[optB88-vdW] zinc-blende InSb (space group F-43m): energy relative to the P4/mmm structure = -190.8 meV/atom
[rigid-ion Morse (force field)] TiSnSr2O6 (space group P4/mmm), input structure in space group P4mm: energy relative to the P4/mmm structure = 0.00 meV/atom
[r²SCAN] ordered BaZr0.5Ti0.5O3 (space group Fm-3m): energy relative to the P4/mmm structure = -18.10 meV/atom
[MACE-MPA-0 (machine-learned potential)] TiSnBa2O6 (space group P4/mmm), initialized in orthorhombic Pmm2: energy relative to the P4/mmm structure = 0.00 meV/atom